Calculated properties

Formula, Symmetry, System, Theory, Remark, Surface energy γ [J/m^2]
Mo₂AlLiN₄ (010) surface, Pnnm, -, r2SCAN meta-GGA, may be polar, 3.7
CaCu5-type Ni₅Th (112̄1) surface, -, -, r2SCAN meta-GGA, -, 2.1
SiPoO₄ (301) surface, I4₁/amd, -, r2SCAN meta-GGA, -, 0.8
Ta₆CN₂ (112̄2) surface, P3̄1m, -, DFT (PBEsol), -, 3.4
CeInB₂O₆ (0001) surface, R3̄, -, r2SCAN meta-GGA, may be polar, 1.4
CaNb2Ir2, I4/mmm, (001) surface, r2SCAN meta-GGA, -, 1.5
GaPtZr (303̄2) surface, P6̄2m, -, r2SCAN meta-GGA, -, 1.8
AgIn₇Ge₇O₂₈S (012) surface, P1, -, r2SCAN meta-GGA, perhaps lowered by a distortion, 1.1
FeTa₄SiB₂ (001) surface, I4/mcm, -, r2SCAN meta-GGA, -, 3.0
PbPtLi (110) surface, F4̄3m, -, r²SCAN+rVV10, -, 0.9
Zr₂CeN₄ (102̄) surface, C2/m, -, r2SCAN meta-GGA, -, 1.5
Mg5InBi4, P-3m1, (01-13) surface, r²SCAN+rVV10, -, 0.5
W₂RbO₆ (001) surface, Pmma, -, r2SCAN meta-GGA, -, 0.8
La15MoO16Se4S8, Pmm2, (102) surface, r2SCAN meta-GGA, may be polar, 0.7
pyrite-type platinum diarsenide (110) surface, -, -, r2SCAN meta-GGA, -, 1.5
In₈Ge₇O₂₈C (011) surface, Pm, -, r2SCAN meta-GGA, -, 1.1